Within r2SCAN+rVV10, the reaction Ru(dmbd)(CO)3 → Ru(CO)3* + dmbd* (Ru(dmbd)(CO)3 = tricarbonyl(2,3-dimethylbutadiene)ruthenium) at a full inhibitor layer of butanethiol (bound by BuSH → C4H9S* + ½ H2; 5.6 per nm²) on bare TiN(100) (1.78 nm² cell) (remark: not checked against measurements; from a constrained structure, not a true saddle; the inhibitors move aside, over an unknown barrier; the reference layer relaxed to a lower form) is found to have a transition-state energy referenced to the reactants at infinite separation of 5.93 eV and a shift of the transition-state energy by the inhibitor, inhibited less uninhibited surface, each at its best site of 6.99 eV. Within HSE06-D3(BJ)//r2SCAN+rVV10, the reaction [C2H3O2]* + Ru(tmm)(CO)3 → [C2H3O2]Ru(tmm)(CO)2* + CO (Ru(tmm)(CO)3 = tricarbonyl(trimethylenemethane)ruthenium) at a full inhibitor layer of acetic acid (bound by AcOH + OH* → C2H3O2* + H2O; 5.4 per nm²), less one molecule per cell, on amorphous Al2O3 film surface with an areal OH density of 7.2/nm² (1.11 nm² supercell) (remark: not checked against measurements; an unconfirmed saddle; one patch of a glass that a learned potential made; the reference layer relaxed to a lower form; the slab has a lower form) is found to have a transition-state energy referenced to the reactants at infinite separation of 1.35 eV and an activation energy Ea referenced to the adsorbed state of 1.96 eV. The reaction [C2H3O2]* + Ru(C6H6)(chd) → [C2H3O2]Ru(C6H6)* + chd (Ru(C6H6)(chd) = (benzene)(1,3-cyclohexadiene)ruthenium) at a full inhibitor layer of acetic acid (bound by AcOH + OH* → C2H3O2* + H2O; 0.7 per nm²) on SiOCH, modeled as methylated amorphous SiO2 with 2.8 Si-CH3 and 1.4 OH per nm² (1.45 nm² supercell) was studied in HSE06-D3(BJ)//r2SCAN+rVV10 (remark: not checked against measurements; from a constrained structure, not a true saddle; one patch of a glass that a learned potential made; the products lie above the transition state; the slab may have a lower form), where its transition-state energy referenced to the reactants at infinite separation equals 2.59 eV. The reaction MoO2Cl2 → MoO2Cl* + Cl* on adsorbate-free (111) surface of CoSi2 whose outermost trilayer is Si-Co-Si (1.10 nm² supercell) was studied in r2SCAN+rVV10 (remark: this method missed its lab check on barriers; a higher saddle may lie on the way; other bonds change too), where its transition-state energy referenced to the reactants at infinite separation equals -3.29 eV. The reaction MoO2(acac)2 → C10H13MoO6* + H* (by C-H scission; MoO2(acac)2 = bis(acetylacetonato)dioxomolybdenum) at a full inhibitor layer of (dimethylamino)trimethylsilane (bound by SiMe3(NMe2) → SiC5H14N* + ½ H2; 2.0 per nm²), less one molecule per cell, on bare Mo(110) surface (1.54 nm² supercell) was studied in optB88-vdW//r2SCAN+rVV10 (remark: not checked against measurements; its electronic state is in doubt), where its transition-state energy referenced to the reactants at infinite separation equals -4.99 eV, its activation energy Ea referenced to the adsorbed state equals 0.22 eV, its shift of the transition-state energy by the inhibitor, inhibited less uninhibited surface, each at its best site equals 0.75 eV and its energy of the adsorbed products relative to the separated reactants equals -5.64 eV. Within optB88-vdW//r2SCAN+rVV10, the reaction O-H* + Hf(MeCp)2Me(OMe) → O-Hf(MeCp)2Me* + MeOH (Hf(MeCp)2Me(OMe) = methoxo(methyl)bis(methylcyclopentadienyl)hafnium) at a full inhibitor layer of butanethiol (bound by BuSH + OH* → C4H9S* + H2O; 3.3 per nm²), less one molecule per cell, on amorphous HfO2 film surface with an areal OH density of 6.7/nm² (1.19 nm² supercell) (remark: not checked against measurements; one patch of a glass that a learned potential made) is found to have a transition-state energy referenced to the reactants at infinite separation of -0.72 eV, an activation energy Ea referenced to the adsorbed state of 0.49 eV, a shift of the transition-state energy by the inhibitor, inhibited less uninhibited surface, each at its best site of 0.05 eV, an energy of the adsorbed products relative to the separated reactants of -0.89 eV and a ΔE_rxn (separated reactants → separated products) of -0.15 eV. The reaction N-H* + Ru(EtCp)2 → N-Ru(EtCp)* + EtCpH (Ru(EtCp)2 = bis(ethylcyclopentadienyl)ruthenium) at a full inhibitor layer of butylamine (bound by BuNH2 → C4H11N*; 1.7 per nm²) on amorphous Si3N4 with surface densities of 4.3 NH2 and 4.3 NH per nm² (1.16 nm² supercell) was studied in HSE06-D3(BJ)//r2SCAN+rVV10 (remark: not checked against measurements; an unconfirmed saddle; its edge-sharing tetrahedra may be unusually reactive; one patch of a glass that a learned potential made; the slab has a lower form), where its transition-state energy referenced to the reactants at infinite separation equals 1.67 eV, its activation energy Ea referenced to the adsorbed state equals 2.78 eV and its shift of the transition-state energy by the inhibitor, inhibited less uninhibited surface, each at its best site equals 0.00 eV. The reaction PH3(g) → PH2* + H* (dissociative adsorption) at the two atoms of one dimer (bare Si and bare Si) on clean Si(001)-(2×1) with a subsurface Sn atom under the reaction site (2.36 nm² surface cell) was studied in RPBE//r2SCAN+rVV10 (remark: r2SCAN+rVV10 missed its lab check on barriers), where its apparent barrier referenced to separated reactants equals -0.02 eV and its reverse barrier height Eb,rev equals 1.72 eV. Within PBE0-D3(BJ) on r2SCAN+rVV10 geometries, the reaction B-O + HF → B-F + H-O of one molecule with one B-O bond in BSG (Si30B8O72, B:Si = 4:15) (mean of representative bonds, n = 3) (remark: barely checked against measurements; the glass is a bond-switching model; probably about 0.2 eV too low, to judge by coupled cluster on molecules; at some sites the attacked bond doesn't fully break) is found to have a relative TS energy ΔETS (w.r.t. the gas-phase reactant and guest-free glass) of 0.79 eV and an E_act with respect to the molecule's most favorable state next to the bond of 1.13 eV. Within optB88-vdW//r2SCAN+rVV10, the reaction Hf(OiPr)4 → C12H27HfO4* + H* (by C-H scission; Hf(OiPr)4 = tetraisopropoxohafnium) at a full inhibitor layer of acetic acid (bound by AcOH → C2H3O2* + ½ H2; 7.4 per nm²), less one molecule per cell, on bare W(110) (1.48 nm² cell) (remark: not checked against measurements) is found to have a transition-state energy referenced to the reactants at infinite separation of 1.69 eV, an activation energy Ea referenced to the adsorbed state of 2.71 eV, a shift of the transition-state energy by the inhibitor, inhibited less uninhibited surface, each at its best site of 4.55 eV and an energy of the adsorbed products relative to the separated reactants of 1.41 eV. The reaction Mo(CO)6 → Mo(CO)5* + CO* (with further changes of bonds) on bare TiSi2(001) in the C54 phase (1.57 nm² supercell) was studied in r2SCAN+rVV10 (remark: this method missed its lab check on barriers; other bonds change too; the slab has a lower form), where its transition-state energy referenced to the reactants at infinite separation equals -2.67 eV. The reaction Hf(OiPr)4 → Hf(OiPr)3* + OiPr* (Hf(OiPr)4 = tetraisopropoxohafnium) at a full inhibitor layer of aniline (bound by aniline → C6H6N* + ½ H2; 5.4 per nm²), less one molecule per cell, on bare Cu(111) surface (1.48 nm² supercell) was studied in optB88-vdW//r2SCAN+rVV10 (remark: not checked against measurements; from a constrained structure, not a true saddle), where its transition-state energy referenced to the reactants at infinite separation equals 2.22 eV, its activation energy Ea referenced to the adsorbed state equals 3.42 eV and its shift of the transition-state energy by the inhibitor, inhibited less uninhibited surface, each at its best site equals 3.33 eV. Within r2SCAN+rVV10, the reaction CoCp2 → C10H9Co* + H* (by C-H scission; CoCp2 = bis(cyclopentadienyl)cobalt) on bare Co(0001) surface (0.84 nm² supercell) (remark: this method missed its lab check on barriers) is found to have a transition-state energy referenced to the reactants at infinite separation of -1.00 eV. The reaction Ru(EtCp)2 → C14H17Ru* + H* (by C-H scission; Ru(EtCp)2 = bis(ethylcyclopentadienyl)ruthenium) at a full inhibitor layer of pivalic acid (bound by tBuCOOH → C5H9O2* + ½ H2; 3.8 per nm²) on bare Ru(0001) surface (1.57 nm² supercell) was studied in rev-vdW-DF2//r2SCAN+rVV10 (remark: not checked against measurements; an unconfirmed saddle; the inhibitors move aside, over an unknown barrier), where its transition-state energy referenced to the reactants at infinite separation equals 0.78 eV, its activation energy Ea referenced to the adsorbed state equals 1.36 eV and its shift of the transition-state energy by the inhibitor, inhibited less uninhibited surface, each at its best site equals 2.61 eV. Within rev-vdW-DF2//r2SCAN+rVV10, the reaction MoO2Cl2 → MoO2Cl* + Cl* at a full inhibitor layer of aniline (bound by aniline + OH* → C6H6N* + H2O; 4.3 per nm²), less one molecule per cell, on amorphous InGaZnO4 film surface with an areal OH density of 6.9/nm² (1.16 nm² supercell) (remark: not checked against measurements; one patch of a glass that a learned potential made; the slab has a lower form) is found to have a transition-state energy referenced to the reactants at infinite separation of 0.22 eV, an activation energy Ea referenced to the adsorbed state of 1.03 eV and an energy of the adsorbed products relative to the separated reactants of -0.38 eV. The reaction O-H* + Hf(MeCp)2Me(OMe) → O-Hf(MeCp)2Me* + MeOH (Hf(MeCp)2Me(OMe) = methoxo(methyl)bis(methylcyclopentadienyl)hafnium) on amorphous MoO3 slab with a surface OH density of 4.1 per nm², modeling the native oxide on molybdenum (1.46 nm² supercell) was studied in rev-vdW-DF2//r2SCAN+rVV10 (remark: r2SCAN+rVV10 missed its lab check on barriers; from a constrained structure, not a true saddle; one patch of a glass that a learned potential made), where its transition-state energy referenced to the reactants at infinite separation equals -0.83 eV. Within PBE0-D3(BJ) on r2SCAN+rVV10 geometries, the reaction Si-CH3 + H2O → Si-OH + CH4 of one molecule with one Si-CH3 bond in amorphous hydrogenated silicon carbonitride (a-SiCN:H) containing 39 at.% hydrogen (Si36N22C28H54 model) (single site chosen for a low-energy transition state: bond length 1.86 Å, Si under attack with 3 N and 1 C neighbors, departing C with 3 H and 1 Si neighbors and angles to the bond of 109°, 112° and 113°) (remark: barely checked against measurements; the glass is a bond-switching model; probably about 0.2 eV too low, to judge by coupled cluster on molecules) is found to have a relative TS energy ΔETS (w.r.t. the gas-phase reactant and guest-free glass) of 1.59 eV and an E_act with respect to the molecule's most favorable state next to the bond of 1.94 eV. The reaction [C5H7O2]* + Ru(tmm)(CO)3 → [C5H7O2]Ru(tmm)(CO)2* + CO (Ru(tmm)(CO)3 = tricarbonyl(trimethylenemethane)ruthenium) at a full inhibitor layer of acetylacetone (enol) (bound by Hacac + OH* → C5H7O2* + H2O; 2.0 per nm²) on amorphous TiO2 film surface with an areal OH density of 4.1/nm² (1.46 nm² supercell) was studied in rev-vdW-DF2//r2SCAN+rVV10 (remark: not checked against measurements; one patch of a glass that a learned potential made), where its transition-state energy referenced to the reactants at infinite separation equals 1.17 eV, its activation energy Ea referenced to the adsorbed state equals 1.86 eV, its energy of the adsorbed products relative to the separated reactants equals 1.04 eV and its ΔE_rxn (separated reactants → separated products) equals 1.17 eV. Within rev-vdW-DF2//r2SCAN+rVV10, the reaction O-H* + Ru(tmm)(CO)3 → O-Ru(CO)3(tmm·H)* (Ru(tmm)(CO)3 = tricarbonyl(trimethylenemethane)ruthenium) at a full inhibitor layer of acetylacetone (enol) (bound by Hacac + OH* → C5H7O2* + H2O; 2.8 per nm²) on Cu2O(100) with 5.6 bridging OH per nm² (a model of copper's native oxide) (1.43 nm² cell) (remark: not checked against measurements; a higher saddle may lie on the way; from a constrained structure, not a true saddle; the true top may be higher) is found to have a transition-state energy referenced to the reactants at infinite separation of 2.72 eV, an activation energy Ea referenced to the adsorbed state of 3.07 eV and a shift of the transition-state energy by the inhibitor, inhibited less uninhibited surface, each at its best site of 2.32 eV. The reaction B-N + H2O → B-OH + H-N of one molecule with one B-N bond in amorphous Si28B24N54C8H10 cell representing SiBCN with 8 at.% H (mean of representative bonds, n = 3) was studied in PBE0-D3(BJ) on r2SCAN+rVV10 geometries (remark: barely checked against measurements; the glass is a bond-switching model; this glass's gap and easiest reactions may be those of defects; probably about 0.2 eV too low, to judge by coupled cluster on molecules; many such bonds gave no path; at some sites the attacked bond doesn't fully break), where its relative TS energy ΔETS (w.r.t. the gas-phase reactant and guest-free glass) equals 0.95 eV and its E_act with respect to the molecule's most favorable state next to the bond equals 1.56 eV. Within rev-vdW-DF2//r2SCAN+rVV10, the reaction Ru(tmm)(CO)3 → Ru(tmm)(CO)2* + CO* (and then CO leaves to the gas; Ru(tmm)(CO)3 = tricarbonyl(trimethylenemethane)ruthenium) on disordered RuO2 layer on Ru(0001), with 3.8 OH per nm² (a model of ruthenium's native oxide) (1.57 nm² supercell) (remark: r2SCAN+rVV10 missed its lab check on barriers; its electronic state is in doubt; one patch of a glass that a learned potential made) is found to have a transition-state energy referenced to the reactants at infinite separation of 0.51 eV. Within rev-vdW-DF2 on r2SCAN+rVV10 geometries, the reaction Mg-O + HF → Mg-F + H-O of one molecule with one Mg-O bond in MgSiO3 (amorphous) (at one 2.02 Å bond picked for a low product, with the attacked Mg bonded to 5 O, and the leaving O to 1 Si and 2 Mg at angles of 91° and 137° to the bond) (remark: barely checked against measurements; a learned potential made the glass; other bonds change too; probably about 0.2 eV too low, to judge by coupled cluster on molecules; the search is unsure in glasses with a metal; a higher saddle may lie on the way; counted from a lower form of the glass) is found to have a relative TS energy ΔETS (w.r.t. the gas-phase reactant and guest-free glass) of -0.02 eV. The reaction O-H* + MoF6 → O-MoF5* + HF on 4H-SiC(0001) slab with every top-layer silicon atom terminated by one OH group (0.98 nm² supercell) was studied in HSE06-D3(BJ)//r2SCAN+rVV10 with a ωB97M-V cluster correction (remark: r2SCAN+rVV10 missed its lab check on barriers; a higher saddle may lie on the way; on the hexagonally stacked one of this polytype's two terraces), where its transition-state energy referenced to the reactants at infinite separation equals -0.04 eV. The reaction Hf-O + H2 → Hf-H + H-O of one molecule with one Hf-O bond in HfSiO4 (amorphous) (mean of representative bonds, n = 3) was studied in rev-vdW-DF2 on r2SCAN+rVV10 geometries (remark: barely checked against measurements; a learned potential made the glass; probably about 0.2 eV too low, to judge by coupled cluster on molecules; the search is unsure in glasses with a metal; at some sites the attacked bond doesn't fully break), where its relative TS energy ΔETS (w.r.t. the gas-phase reactant and guest-free glass) equals 1.93 eV.